DFT results

crystal, symmetry, system, theory, remark, result
Ni2SiO4, Fd-3m, "H substituting for O, 12.5% H", DFT-r2SCAN, -, M_tot per cell 7 μ_B; max. atomic spin moment ms 1.698 μ_B
MnS2O6F2, P-3, "neutral Mn-on-S antisite, 33-atom cell", GAM, -, M_tot per cell 16 μ_B; max. atomic spin moment ms 4.412 μ_B
ScInN2, R3m, "Si dopant on a N site (SiN) (site 1 of 8), 1 out of 24", DFT-r2SCAN, "doubtful: the moment doesn't fit the electron count, so bands are partly filled on this k-mesh", M_tot per cell 0.840 μ_B; max. atomic spin moment ms 0.246 μ_B
Mg5Zn3O8, R-3m, "Cu dopant on a Mg site (CuMg) (site 2 of 3), 20% Cu doping", r2SCAN+D3(BJ)-ATM, -, M_tot per cell 1 μ_B; max. atomic spin moment ms 0.666 μ_B
Cs3Ag2Cl3Br2, Fmmm, "Te dopant on a Cl site (TeCl) (next to 6 Cs), 1 out of 9", r2SCAN+rVV10, -, M_tot per cell 1 μ_B; max. atomic spin moment ms 0.780 μ_B
thortveitite-type In2Ge2O7, C2/m, "Re substituting for In, 1 in 6", DFT-r2SCAN, "doubtful: the moment doesn't fit the electron count, so bands are partly filled on this k-mesh", M_tot per cell 2.841 μ_B; max. atomic spin moment ms 1.616 μ_B
LiH2N, -, "Ni substituting for Li in a sheet, 25% Ni", DFT-PBEsol, -, M_tot per cell 1 μ_B; max. atomic spin moment ms 0.825 μ_B
VIn2AlO6, R3, "Co dopant on a vanadium site (Co_V), 1 out of 4", DFT-r2SCAN, -, M_tot per cell 8 μ_B; max. atomic spin moment ms 2.607 μ_B
Mg3V2O8, Cmce, "Sb dopant on a Mg site (Sb_Mg) (site 2 of 2), 1 out of 6", r2SCAN+D3(BJ), -, M_tot per cell 1 μ_B; max. atomic spin moment ms 0.420 μ_B
CrIr3, Pm-3m, "Ru substituting for Cr, 1 in 8", DFT (LDA), doubtful, M_tot per cell 9.068 μ_B
Zr2Sn2S5Se3, P3m1, "P dopant on a S site (PS) (site 4 of 5), 1 out of 20", rVV10, -, M_tot per cell 1 μ_B; max. atomic spin moment ms 0.281 μ_B
Na3BS3, C2/c, "neutral F interstitial, 28-atom cell", DFT-PBEsol, doubtful, M_tot per cell 0.133 μ_B; max. atomic spin moment ms 0.105 μ_B
Mn2CoAl, F-43m, "Hg dopant on an Al site (HgAl), 1 out of 8", r2SCAN+rVV10, "doubtful: the run may have ended in a false, metastable or unconverged electronic or spin state", M_tot per cell 63 μ_B; max. atomic spin moment ms 3.652 μ_B
ScInCrF6, C2, "neutral native F interstitial (F_i), 27-site supercell", r2SCAN+rVV10, -, M_tot per cell 11 μ_B; max. atomic spin moment ms 3.305 μ_B
BeTe, F-43m, "Si dopant on a Te site (SiTe), 1 out of 27", r2SCAN+D3(BJ), doubtful, M_tot per cell 2 μ_B
Cu2MnGeSe4, I-42m, "neutral Se-on-Ge antisite, 32-atom cell", DFT-HSE06, -, M_tot per cell 20 μ_B; max. atomic spin moment ms 4.496 μ_B